Calculated properties

With r2SCAN+U, we obtain for the tungsten oxide W17O47 (P2/m) a net moment of 0.0 μB/atom.

With r2SCAN with HSE06 band edges, we obtain for a Zn_In center in indium fluoride InF3 (R-3c) (remark: further charges may be stable) a zero phonon line (electron capture at charge 0) of 2.99 eV, a relaxation energy (electron capture at charge 0) of 1.40 eV, a mean phonon energy (electron capture at charge 0) of 65 meV, a lower bound on the Huang Rhys factor (electron capture at charge 0) of 21.5, a classical barrier to nonradiative capture (electron capture at charge 0) of 0.45 eV and an emission peak if radiative (electron capture at charge 0) of 1.59 eV.

With HSE06, we obtain for the (001) surface of wadsleyite (Mg2SiO4) (Imma) (ending in half a plane of Mg4O4 over 2 O, from the bulk band edges) an electron affinity of 1.5 eV.

Calculations on the (100) surface plane of magnesium palladium silicide Mg5Pd10Si16 (F-43m) (2 Si termination above 2 Si and MgPd4) with r2SCAN yield a work function of 4.8 eV.

With r2SCAN, we obtain for the (001) surface plane of V-Au-Ga compound VAuGa (P4/nmm) (Au termination above Ga) an outer atoms move out from slab middle (Au) of -0.08 Å.

Calculations on a Ti_Ca center in calcium titanium oxide Ca2TiO4 (Pnma) (site 4a at 0 0 0, in the growth that favours it most) with r2SCAN with HSE06 band edges (remark: further charges may be stable) yield a formation energy with Fermi level in mid gap of -0.44 eV.

With r2SCAN, we obtain for the (Sb_Si + Sb_Si) complex in zincblende SiGe (F-43m) (an ordered alloy) a binding energy (positive if they attract) (Sb_Si(+1) + Sb_Si(+1) → Sb_Si–Sb_Si(+2)) of -0.31 eV.

With r2SCAN with HSE06 band edges, we obtain for a Sn_Sb center in iridium antimonide IrSb2 (P2_1/c) (site 4e at 0.35 0.13 0.62, in the growth that favours it most) a formation energy with Fermi level at valence band top (charge 0) of 0.50 eV and a formation energy with Fermi level at valence band top (charge -1) of 0.51 eV.

Calculations on a random substitutional alloy of MgSe0.756Te0.244 (F-43m) with r2SCAN+rVV10 yield a volume of 28 Å³/atom.

With r2SCAN, we obtain for the (101) surface plane of Ca-Pd-Ag compound Ca2Pd2Ag (Immm) (half a layer of Ag termination above Ca) a work function of 3.0 eV.

With r2SCAN with HSE06 band edges, we obtain for a S_N center in MgCN2 (R-3m) a transition level above valence band (-2/-3) of 5.05 eV and a transition level below conduction band (-2/-3) of 0.03 eV.

Calculations on the (101) surface of Zn2SnGeP4 (I-4) (ending in half a plane of P over Zn, P and Ge, from the bulk band edges) with HSE06 yield an electron affinity of 3.4 eV.

With HSE06, we obtain for a C_P center in zincblende InP (F-43m) (remark: shallow levels aren't counted) an only stable charge of -1 e.

Calculations on Ce2NI3 (C2/m) with HSE06 yield a computed layer band gap of 1.69 eV.

With HSE06, we obtain for the (Sn_Hf + Sr_Hf) complex in m-HfO2 (remark: the host may rearrange around Sn_Hf–Sr_Hf(+1); a lower state of Sn_Hf–Sr_Hf(+1) may be missing; the host may rearrange around Sr_Hf(+2)) a binding energy (positive if they attract) (Fermi level at the host's own trapped hole's level) of -0.03 eV.

With r2SCAN with HSE06 band edges, we obtain for a V_N center in chalcopyrite BeSiN2 a zero phonon line (electron capture at charge +2) of 3.99 eV, a relaxation energy (electron capture at charge +2) of 1.26 eV, a mean phonon energy (electron capture at charge +2) of 72 meV, a lower bound on the Huang Rhys factor (electron capture at charge +2) of 17.4, a classical barrier to nonradiative capture (electron capture at charge +2) of 1.48 eV and an emission peak if radiative (electron capture at charge +2) of 2.73 eV.